First-principles data

- Ca₂Au₂Al₆Si₃ in I4mm, #107: r2SCAN meta-GGA wavelength at the reflectance minimum 580 nm, R_min at the reflectivity dip 49 %
- Ca₃GaAl₃ in C2/m, #12: r2SCAN meta-GGA wavelength at the reflectance minimum 620 nm, R_min at the reflectivity dip 52 %